* Cl1 I5 Tl6 (space group C2/m): r2SCAN+rVV10 average atomic basin volume of thallium from Bader analysis 33.4 Å³, average atomic basin volume of iodine from Bader analysis 49.3 Å³, average atomic basin volume of chlorine from Bader analysis 33.2 Å³